Task: estimate the Boltzmann equation in the hybrid HSE06 result for rhombohedral LiSr₄CeCd₄P₇ (R3m, rhombohedral) (temperature: 300).
Answer: HSE06 lattice thermal conductivity κ_lat at 300 K, averaged over x, y and z 2.95 W/(m K), LTC in the most thermally resistive direction at 300 K from the phonon Boltzmann equation at the HSE06 level 1.90 W/(m K), κL anisotropy (max/min) at 300 K from the HSE06 phonon BTE 1.83, HSE06-BTE average phonon linewidth normalized by frequency at 300 K 1.91 % and wave-like tunneling fraction of κL at 300 K from the Boltzmann transport equation with HSE06 5.52 %

Q: What does r²SCAN give for hexagonal HgTaS₂ (P6₃/mmc, hexagonal)?
A: The root-mean-square Fermi speed ⟨v_F²⟩^(1/2) is 3.77 10⁵ m/s, the a-axis plasma energy ħω_p is 3.78 eV, the b-axis plasma frequency is 3.78 eV and the plasma frequency along the c axis is 0.85 eV.

Task: estimate the Boltzmann equation in PET-MAD, on a structure that the potential relaxed and DFT didn't result for Tl3SbS3 (P213) (temperature: 300).
Answer: avg. phonon linewidth/frequency (300 K, BTE, ML potential) 8.80 %

Task: estimate the r²SCAN+DMFT at 600 K with no U on the anions and a fixed double counting result for orthorhombic Fe₃As (Cmcm, orthorhombic) (double counting: fixed, bands: r2scan, kelvin: 600).
Answer: relative change in ρ at one-tenth of the assumed scattering rate 3 %, S²σ (paramagnetic, DMFT, T = 600 K) 0.3 μW/(cm K²) and electronic thermal conductivity κe in the paramagnetic state at 600 K from DMFT 9.8 W/(m K)

In experiments on CaTiO3 (Pnma), the electronic permittivity is 6 (square of refractive index).
Q: What does r²SCAN give for orthorhombic calcium titanium trioxide (CaTiO₃) (Pbcm, orthorhombic)?
A: The clamped-ion dielectric permittivity ε(∞) is 5.36, the lowest optical phonon frequency at Γ is 51 1/cm, the maximum zone-center phonon frequency with LO-TO splitting is 827 1/cm and the average frequency of the IR-active modes is 72 1/cm.

Q: What does the RPA on the rivals' mixture (on r²SCAN's orbitals) give for C15 ErPt₂?
A: The energy above the mixture of competing phases (RPA) is 58 meV/atom.

Q: What does r²SCAN give for LaZnAl3 (I4mm) (spin-orbit: if heavy)?
A: The r2SCAN resistivity of a square wire of width 8 nm at 300 K, including any spin-orbit correction is 53.2 μΩ-cm.

Q: What does r²SCAN give for Na3P (Fm-3m)?
A: The net magnetization is 0.00 μB per atom.

Q: What does r²SCAN give for a (312)-oriented orthorhombic ZnBe₂S₃ surface (Imm2, orthorhombic)?
A: The surface energy is 0.62 J m-2.

Q: What does r²SCAN give for a (111)-oriented cubic Mg₃Ni₂₀B₆ surface (Fm-3m, cubic) (treated as non-magnetic)?
A: The surface energy is 2.23 J m-2.

Q: What does r²SCAN, with independent particles give for trigonal Co₂PtAl₃ (P-3m1, trigonal)?
A: The film k at 193 nm is 1.90, the film n at 193 nm is 2.16 and the thickness giving an optical density (OD) of 3 at a wavelength of 193 nm is 55 nm.

Q: What does r²SCAN+rVV10 give for rhombohedral Ca₂La₂TeSe₃ (R-3m, rhombohedral)?
A: The smallest eigenvalue of the plasma frequency tensor is 3.19 eV, the ratio of the second-largest to the largest principal plasma energy is 1, the solar-weighted absorptance of a planar surface is 64 %, the T_vis (daylight, 200 nm thick film) is 10 %, the Q_LSP (−ε′/ε″) at 555 nm is 0.00 and the optical reflectivity at a wavelength of 555 nm is 10 %.

Experimentally, SnO2 (P42/mnm) has a thermal conductivity of 51.4 W/(m K) (tetragonal, single crystal, along c, 298 K, laser flash).
Q: What does r²SCAN give for cassiterite (tin(IV) oxide) (temperature: 300)?
A: The lattice thermal conductivity along the c axis at 300 K (BTE, r2SCAN) is 59.87 W/(m K).

Task: estimate the r²SCAN with independent particles and HSE06's gap, at long wavelengths result for WTe2 (P63/mmc).
Answer: long-wavelength birefringence in the independent-particle approximation 0.454 and index of refraction n(λ → ∞) at the independent-particle level 3.98

Task: estimate the r²SCAN+rVV10 result for the (0001) surface of KPt2O3 (R-3m).
Answer: surface energy 0.48 J m-2

Q: What does r²SCAN give for orthorhombic Cu₂Ge₂AsP₃ (Pmn2₁, orthorhombic)?
A: The volume per atom is 19.1 A^3/atom.